MgCp2 adsorbed on Ir(111), with a quarter layer of O in fcc hollows (2×2), molecularly adsorbed at 0.98 per nm² by rev-vdW-DF2 (remark: partly dissociated, with a bond stretched by over 18%) → shortest adsorbate–surface Mg–Ir distance 2.65 Å